Mg2AuTaO6 (space group P21/m) was studied in r2SCAN, where its calculated density equals 7.64 g/cc, its formation energy ΔE_cp relative to the most competing phases equals 120 meV per atom and its atomization energy per atom equals 5.40 eV per atom. Within r2SCAN, Y3In5O12 (space group Ia-3d) is found to have a calculated density of 6.24 g/cc, a formation energy ΔE_cp relative to the most competing phases of 105 meV per atom and an atomization energy per atom of 5.43 eV per atom. Ca3ErPd4 (space group Im-3m) was studied in r2SCAN, where its calculated density equals 7.03 g/cc, its formation energy ΔE_cp relative to the most competing phases equals 27 meV per atom and its D(E_F) equals 0.29 per eV per atom. Within r²SCAN+D4, AgAsS (space group Pca2_1) is found to have a calculated density of 5.88 g/cc, a formation energy ΔE_cp relative to the most competing phases of 118 meV per atom and a D(E_F) of 0.31 per eV per atom. Within r2SCAN, B19 TiPd (space group Pmma) is found to have a calculated density of 8.25 g/cc, a formation energy ΔE_cp relative to the most competing phases of 6 meV per atom, an atomization energy per atom of 4.94 eV per atom and a D(E_F) of 0.91 per eV per atom. Na12Hg (space group Im-3) was studied in r2SCAN, where its calculated density equals 1.75 g/cc, its formation energy ΔE_cp relative to the most competing phases equals 18 meV per atom, its atomization energy per atom equals 1.06 eV per atom and its D(E_F) equals 0.45 per eV per atom. Within r2SCAN, Mg2Sn3O8 (space group P6_3mc) is found to have a calculated density of 5.61 g/cc, a formation energy ΔE_cp relative to the most competing phases of 67 meV per atom and an atomization energy per atom of 4.91 eV per atom. In the lab, Si2Te3 (hexagonal, P-31c) shows a density of 4.53 g/cm³ (X-ray). Within r²SCAN+rVV10, Si2Te3 (space group P-31m) is found to have a calculated density of 5.15 g/cc, a formation energy ΔE_cp relative to the most competing phases of 97 meV per atom, an atomization energy per atom of 3.43 eV per atom and a D(E_F) of 0.41 per eV per atom. Within r2SCAN, Nb2RuAl3 (space group P6_3/mmc) is found to have a calculated density of 6.59 g/cc, a formation energy ΔE_cp relative to the most competing phases of 23 meV per atom, an atomization energy per atom of 5.53 eV per atom and a D(E_F) of 0.64 per eV per atom. In the lab, La2Be2O5 (C2/c) shows a density of 6.061 g/cm³ (monoclinic, single crystal). La2Be2O5 (space group C2/c) was studied in r2SCAN, where its calculated density equals 6.07 g/cc, its formation energy ΔE_cp relative to the most competing phases equals 10 meV per atom and its atomization energy per atom equals 6.66 eV per atom. In2BiP (space group I-42d) was studied in r²SCAN+rVV10, where its calculated density equals 6.29 g/cc, its atomization energy per atom equals 3.01 eV per atom and its D(E_F) equals 0.00 per eV per atom. Within r2SCAN, BeSiAsP (space group Cc) is found to have a calculated density of 3.34 g/cc, a formation energy ΔE_cp relative to the most competing phases of 4 meV per atom and an atomization energy per atom of 4.05 eV per atom. Within r2SCAN, MnCuAl2 (space group P4/mmm) is found to have a calculated density of 5.37 g/cc, a formation energy ΔE_cp relative to the most competing phases of -2 meV per atom, an atomization energy per atom of 3.86 eV per atom and a D(E_F) of 0.30 per eV per atom. Within PBEsol, La4GeSbTe2 (space group P2/m) is found to have a calculated density of 6.46 g/cc, a formation energy ΔE_cp relative to the most competing phases of 7 meV per atom and a D(E_F) of 0.31 per eV per atom. Within r2SCAN, ordered ScMg0.75Zn0.25 (space group P4/mmm) is found to have a calculated density of 3.00 g/cc, a formation energy ΔE_cp relative to the most competing phases of 10 meV per atom, an atomization energy per atom of 2.96 eV per atom and a D(E_F) of 0.83 per eV per atom. Within r2SCAN, Tl3Ga5Te8 (space group P422) is found to have a calculated density of 6.63 g/cc, a formation energy ΔE_cp relative to the most competing phases of 55 meV per atom and an atomization energy per atom of 2.81 eV per atom. Experimentally, MgV2O4 (Fd-3m) has a density of 4.246 g/cm³ (spinel, X-ray density). spinel MgV2O4 was studied in r2SCAN, where its calculated density equals 4.27 g/cc, its formation energy ΔE_cp relative to the most competing phases equals -20 meV per atom and its atomization energy per atom equals 5.97 eV per atom. Within LDA, IrAl3 (space group P6_3/mmc) is found to have a calculated density of 7.59 g/cc, a formation energy ΔE_cp relative to the most competing phases of 13 meV per atom and a D(E_F) of 0.25 per eV per atom. Within r2SCAN, ordered ZnSiAs0.5P1.5 (space group C2) is found to have a calculated density of 3.78 g/cc, a formation energy ΔE_cp relative to the most competing phases of 4 meV per atom and an atomization energy per atom of 3.53 eV per atom. Within r2SCAN, YIrSi (space group Pnma) is found to have a calculated density of 9.56 g/cc, a formation energy ΔE_cp relative to the most competing phases of -23 meV per atom, an atomization energy per atom of 6.44 eV per atom and a D(E_F) of 0.33 per eV per atom. Cu2MgGeTe4 (space group I-42m) was studied in r²SCAN+rVV10, where its calculated density equals 5.43 g/cc, its formation energy ΔE_cp relative to the most competing phases equals 31 meV per atom and its atomization energy per atom equals 3.31 eV per atom. Experimentally, NaCrSi2O6 (C2/c) has a density of 3.6 g/cm³ (kosmochlor, calculated from X-ray cell). Within r²SCAN+U, NaCrSi2O6 (space group C2/c) is found to have a calculated density of 3.59 g/cc and a formation energy ΔE_cp relative to the most competing phases of -37 meV per atom. Hf2Pt3 (space group I4/mmm) was studied in r2SCAN, where its calculated density equals 17.76 g/cc, its formation energy ΔE_cp relative to the most competing phases equals 15 meV per atom, its atomization energy per atom equals 7.14 eV per atom and its D(E_F) equals 0.40 per eV per atom. Within r2SCAN, HfGeTe3 (space group Pnma) is found to have a calculated density of 6.29 g/cc, a formation energy ΔE_cp relative to the most competing phases of 30 meV per atom and an atomization energy per atom of 4.00 eV per atom. Fe9Ir3B4 (space group Pm) was studied in r2SCAN, where its calculated density equals 11.03 g/cc, its formation energy ΔE_cp relative to the most competing phases equals 44 meV per atom, its atomization energy per atom equals 5.69 eV per atom and its D(E_F) equals 0.50 per eV per atom. Ba2CaRh (space group Immm) was studied in r²SCAN+rVV10, where its calculated density equals 4.16 g/cc, its formation energy ΔE_cp relative to the most competing phases equals 25 meV per atom, its atomization energy per atom equals 3.33 eV per atom and its D(E_F) equals 0.67 per eV per atom. Li4CoF7 (space group P1) was studied in r²SCAN+U, where its calculated density equals 3.04 g/cc and its formation energy ΔE_cp relative to the most competing phases equals 32 meV per atom. Experiment gives Ba2Si3O8 (P21/c) a density of 3.93 g/cm³. Ba2Si3O8 (space group P2_1/c) was studied in r2SCAN, where its calculated density equals 3.95 g/cc, its formation energy ΔE_cp relative to the most competing phases equals 0 meV per atom and its atomization energy per atom equals 6.34 eV per atom. Ba3Pd6Tl5 (space group Immm) was studied in r2SCAN, where its calculated density equals 9.92 g/cc, its formation energy ΔE_cp relative to the most competing phases equals 6 meV per atom, its atomization energy per atom equals 3.44 eV per atom and its D(E_F) equals 0.49 per eV per atom. Within r²SCAN+rVV10, CuCd2GaTe4 (space group I-42m) is found to have a calculated density of 5.88 g/cc, a formation energy ΔE_cp relative to the most competing phases of 24 meV per atom and an atomization energy per atom of 2.86 eV per atom. Ti2NbO6 (space group P-31m) was studied in r2SCAN, where its calculated density equals 4.93 g/cc, its formation energy ΔE_cp relative to the most competing phases equals 52 meV per atom, its atomization energy per atom equals 6.75 eV per atom and its D(E_F) equals 0.53 per eV per atom. CrSiS3 (space group R-3) was studied in r²SCAN+rVV10, where its calculated density equals 3.11 g/cc, its formation energy ΔE_cp relative to the most competing phases equals 24 meV per atom and its atomization energy per atom equals 4.39 eV per atom.